Computed values

formula  symmetry  system  functional  remark  result
dissociative electron ionisation of an isolated WHCl molecule into WH⁺, atomic chlorine and 2 outgoing electrons  -  -  ωB97M-V//ωB97X-D3(BJ)  not checked against measurements  thermochemical threshold Eth(0 K) 12.36 eV
the gas-phase reaction MoO2Br2 + Si(NH2)4 → MoO(NHSi(NH2)3)(OH)Br2  -  second reactant: a molecular model of an amino group; surface modeled: silicon nitride  ωB97X-D3(BJ) (ωB97X-V for some structures)  another of the model's groups binds in the highest saddle, which may lie too low  entropy of activation at 298 K with respect to the free reactants (singlet channel, 1 bar standard state) -185.4 J/(mol K); vibrational zero-point component of Δ‡H on the singlet PES referenced to the separated reactants -4.7 kJ/mol
H2O adsorbed on Ru(10-11)  -  -  rev-vdW-DF2  -  shortest interfacial O–Ru bond, adsorbate O to surface Ru 2.28 Å; O-H bond length of the adsorbed species 0.98 Å
interstitial Al atom in a-SiOₓ (x = 1.5)  -  charge +1, Fermi level at mid-gap, mean over cells' lowest sites  PBEsol on r²SCAN geometries  not checked against measurements; the glass is a bond-switching model  incorporation energy with respect to bulk Al 1.70 eV; solution energy relative to an isolated Al atom -2.11 eV
MoF6 adsorbed on chlorinated monoclinic HfO2(-111), with 2.3 terminal Cl and 6.9 bridging Cl per nm²  -  coverage 0.76 per nm², intact  RPBE-D3//r²SCAN+rVV10  not checked against measurements  adsorption energy (negative if bound) -0.30 eV
gaseous AlCl3(CO)  -  name: carbonyltrichloroaluminium  CCSD(T)//ωB97X-D3(BJ)  not checked against measurements  IE_v 11.61 eV; adiabatic ionisation potential (AIP) 10.96 eV; vertical electron affinity 0.23 eV; EA (adiabatic) 1.53 eV; negative-ion vertical detachment energy 2.61 eV
amorphous Si3N4 surface with 4.3 NH2 nm⁻² and 4.3 NH nm⁻²  -  reaction N-H* + RuCpEt(CO)2 → N-Ru(C5H5)(CO)2* + C2H6 (RuCpEt(CO)2 = dicarbonyl(cyclopentadienyl)(ethyl)ruthenium), 1.16 nm² cell, gas at 10 Pa  transition-state theory on HSE06-D3(BJ)//r²SCAN+rVV10  r2SCAN+rVV10 missed its lab check on sticking probabilities; its edge-sharing tetrahedra may be unusually reactive; one patch of a glass that a learned potential made; the slab has a lower form; with estimated vibrations  log10 of the net rate per site in s⁻¹ at 150 °C, ignoring competing reactions -19.5; log10 of the net rate per site in s⁻¹ at 250 °C, ignoring competing reactions -16.3; log10 of the net rate per site in s⁻¹ at 350 °C, ignoring competing reactions -14.1; log10 of the net rate per site in s⁻¹ at 450 °C, ignoring competing reactions -12.5
gas-phase ion-pair formation e⁻ + AsHPh → AsPh⁺ + H⁻ + e⁻  -  -  ωB97M-V//ωB97X-D3(BJ)  not checked against measurements  thermochemical threshold Eth(0 K) 9.83 eV
pre-reactive complex in the gas-phase insertion reaction of SiH(CH3)3 with SiH2 to give CH3SiH2SiH(CH3)CH3  -  singlet  PW6B95-D3(BJ)//ωB97X-D3(BJ)  not checked against measurements  298 K enthalpy referenced to the isolated reactants -77.7 kJ/mol
Ga vacancy near the interface of Al2O3 on GaN(0001)  -  6.1 Å into the GaN from interface 1, the Ga face, (0001), of GaN against Al2O3, at a site bonded to 4 N  HSE06  one site in one model; this method missed its lab check  isotropic HFCC (14N) of the atom with the largest spin population, charge state -2 38.3 MHz
alpha-gallium mononitride  -  Nb replacing Ga (Nb_{Ga}), net spin 0 μB at charge +2 and 1 μB at charge +1  HISS  -  generalised configuration coordinate offset ΔQ between the +2 and +1 charge states 1.39 amu^½ Å; largest shift in atomic position between the relaxed +2 and +1 charge states 0.10 Å
dissociative electron capture by gaseous InBr3(CO) to give InBr2(CO) + Br⁻  -  -  CCSD(T)//ωB97X-D3(BJ)  not checked against measurements  thermochemical threshold Eth(0 K) 0.03 eV
amorphous Ga-Zn-O with Ga:Zn = 1:1  -  O atom (neighbours Ga at 1.86 Å (which has 4 O), Ga at 1.94 Å (3 O), Zn at 1.94 Å (4 O); 3.08 Å from the defect) at an O vacancy (charge 0; the missing O was bonded to 1 Ga and 2 Zn; nearest metals Ga at 1.4 Å, Zn at 1.6 Å, Zn at 2.2 Å, Ga at 3.1 Å and Ga at 3.5 Å)  HSE06 on r²SCAN geometries  such values missed their lab check; a learned potential made the glass  nuclear quadrupole coupling constant C_Q of ¹⁷O 4.08 MHz; ηQ 0.73
gas-phase dissociative ionization e⁻ + CF3CH=CF2 → CF3CCF2⁺ (rearranged) + H + 2 e⁻  -  parent molecule: 1,1,3,3,3-pentafluoropropene  ωB97M-V//ωB97X-D3(BJ)  -  thermochemical threshold Eth(0 K) 12.70 eV
CH2CHCHNC adsorbed on Ni-terminated δ-Ni2Si(100) (axes b < a < c)  -  -  optB88-vdW//rev-vdW-DF2  the same calculation in rev-vdW-DF2 missed its lab check  formation energy E_f with respect to gaseous CH4, NH3 and H2 4.78 eV
low-density non-crystalline InGaZnO4 (mass density 5.53 g/cm³)  -  O atom (of a hydroxyl; neighbours In at 2.19 Å (which has 6 O), In at 2.20 Å (6 O); H at 0.965 Å; 0.97 Å from the defect) at interstitial H (charge +1; as a hydroxyl; nearest metals In at 2.7 Å, In at 2.7 Å, Ga at 2.9 Å, In at 3.6 Å and Ga at 4.0 Å)  HSE06 ΔSCF on r²SCAN geometries  a learned potential made the glass; without the cell's charged background, about 0.2 eV higher per unit of positive charge  O 1s BE shift vs. mean O BE of the defect-free film 1.11 eV
NiAl (nickel monoaluminide)  Pm-3m, cubic  Ar at a vacancy trap on the Ni sublattice, Ar next to 8 Al and 6 Ni  r2SCAN  rough, from a coarse k-mesh  Ω_rel 15.6 Å³
Co2(CO)8 in the solid state  -  molecular crystal, space group P21/m, 4 formula units per primitive cell  r²SCAN+rVV10//rev-vdW-DF2  the same calculation in rev-vdW-DF2 missed its lab check on differences between like compounds; melting and decomposition are ignored  log10 vapour pressure (Pa) at -50 °C -5.7; log10 vapour pressure (Pa) at 0 °C -1.4; log10 vapour pressure (Pa) at 25 °C 0.1; log10 vapour pressure (Pa) at 50 °C 1.5; sublimation temperature T_sub at a vapour pressure of 1 mmHg 337 K
Rh(111) with subsurface interstitial H  -  the most weakly bound atom of an adsorbed layer of 10.6 H atoms/nm² (6 per cell), with the others left on the surface, most stable site 2.15 to 4.3 Å deep  rev-vdW-DF2  -  lowest of the three vibrational frequencies of H (host atoms fixed) 594 cm^-1; middle of three vibrational eigenfrequencies with only the H atom free to move 624 cm^-1; ν_max(H) (highest of 3 modes, fixed host) 633 cm^-1
the gas-phase dissociative electron attachment e⁻ + ZrOI2 → ZrOI + I⁻  -  -  PBE0-D3(BJ)//ωB97X-D3(BJ)  not checked against measurements  thermochemical threshold Eth(0 K) 0.65 eV
gaseous Zn(nPr)  -  name: propylzinc  ωB97M-V//ωB97X-D3(BJ)  -  Zn 4s weight in the excess-electron MO of the relaxed anion 46 %; C 2p weight in the excess-electron MO of the relaxed anion 28 %; C 2s weight in the excess-electron MO of the relaxed anion 7 %; proportion of the added electron's orbital lying outside the occupied shells of the free atoms at the optimized anion geometry 17 %; rms radius of the added electron's orbital at the anion equilibrium geometry 2.5 Å
(0001) surface of α-Al2O3 with 10.2 HF per nm² adsorbed on the clean surface  -  1.37 nm² cell  r²SCAN+rVV10  a rebuilt layer, which a real surface needn't reach  Q_Bader (mean) of added H bound to 1 O 0.64 e; mean H-O bond length for added H bonded to 1 O 0.975 Å
5-atom Pt cluster on the Mo(110) surface  -  lowest form found, unreacted with the surface  PBEsol  the same calculation in r2SCAN+rVV10 missed its lab check  energy gain per atom on clustering of isolated adatoms (positive if clustering is favorable) 0.22 eV; binding energy of one atom to the rest of the adsorbed cluster, relative to an isolated adatom (positive if bound) 0.36 eV; ΔE per atom relative to bulk metal -0.70 eV; dissociation energy into adsorbed 3-atom and 2-atom clusters 0.56 eV
platinum interstitial embedded in the layer of an unsupported 2H-MoS2 monolayer  -  -  HSE06  the same atoms are lower as another defect; a hybrid suits the metal reservoir poorly; not checked against measurements  ΔHf(q = 0) vs fcc Pt 7.16 eV